formula; space group; system; method; remark; result
interstitial O near the a-Al2O3/a-SiO2 interface; -; on the a-SiO2 side, 5.5 Å from interface 1, bonds to Si: 2 at charge +1, 2 at charge -2; HSE06; "one site in one model; the defect moves or rebonds away from this site"; "total spin moment in charge state +1 1 Bohr magnetons; shortest bond length of the O atom, to Si, charge state +1 1.560 Å; IAO charge of the O atom, charge state +1 -0.90 e; Hirshfeld spin moment of the O atom carrying the most spin, charge state +1 0.47 Bohr magnetons"
amorphous oxide of Ga and Zn in the atomic ratio 2:1; -; "Ga atom (with a share of the trapped electrons; neighbours O at 1.91, 1.92 and 1.94 Å; nearest metal Ga at 2.51 Å; 1.6 Å from the defect) at an O vacancy (charge 0; the missing O was bonded to 2 Ga and 1 Zn; nearest metals Ga at 1.5 Å, Ga at 1.6 Å, Zn at 3.3 Å, Ga at 3.3 Å and Ga at 3.5 Å)"; r2SCAN; "such values missed their lab check; a learned potential made the glass"; "⁷¹Ga C_Q -18.1 MHz; asymmetry parameter of the nuclear quadrupole interaction 0.28"
In atom inserted into amorphous Ta4N; -; initially placed in the largest voids and relaxed, averaged over sites; r2SCAN; a learned potential made the glass; "q_Bader(In) at the lowest-barrier saddle point -0.48 e; volume enclosed by the zero-flux surfaces around In at the lowest-barrier hop's saddle point 20.9 Å^3; local moment on the In atom at the top of the lowest migration barrier 0 Bohr magnetons; nearest-neighbor distance of In at the saddle point of the lowest-barrier hop 2.70 Å"
SiCl3 adsorbed on Si-terminated NiSi2(111) precovered with 5.2 Cl per nm²; -; slab area 1.15 × 10⁻¹⁴ cm² per cell; RPBE//rev-vdW-DF2; the same calculation in rev-vdW-DF2 missed its lab check on clean surfaces; "formation energy relative to HCl(g), SiH4(g) and H2(g) -1.50 eV; ΔE_ads relative to the clean surface (positive = weaker adsorption) 0.81 eV"
the reaction AlCl3* → AlCl2* + Cl* on Al/Co-terminated CoAl(110) precovered with 17.6 Co per nm²; -; 0.91 nm² cell; rev-vdW-DF2; "this method missed its lab check on clean surfaces' barriers; no saddle was found on the path; further bonds break past the saddle"; barrier along the proposed path, relative to the gas-phase reactant -2.00 eV
a-In–Ga–Zn–O with cation ratio In:Ga:Zn = 3:2:1; -; "O atom (bonded to 2 In and 1 Ga; to 3 In and 1 Ga without the defect; 3.84 Å from the defect) at an O vacancy (charge +2; the missing O was bonded to 2 In, 1 Ga and 1 Zn; nearest metals In at 2.3 Å, In at 2.3 Å, Ga at 2.3 Å, Zn at 2.4 Å and Ga at 3.6 Å)"; HSE06 on r2SCAN geometries; "such values missed their lab check; a learned potential made the glass; includes a lasting rearrangement of the glass"; NQCC C_Q for ¹⁷O 4.07 MHz
Ni3Si; Pm-3m; He hopping between interstitial positions, at the highest-energy saddle point for 3D diffusion, He coordinated by 1 Ni and 1 Si; r2SCAN; rough, from a coarse k-mesh; relaxation volume 10.4 Å^3
loss of the CH3C(O)CHC(CH2)O ligand from Rh(CH3C(O)CHC(CH2)O)* to the Rh(100) surface, leaving Rh*; -; -; rev-vdW-DF2; "the barrier may be too low, as DFT didn't follow the whole path; an earlier saddle may be higher"; "stretched Rh-C bond length in the TS geometry (bond breaking) 3.07 Å; modulus of the imaginary harmonic frequency of the transition structure on a rigid slab 56 1/cm; net Bader charge on the adsorbate in the activated complex -0.91 e; zero-point vibrational energy correction to the forward reaction barrier -0.02 eV"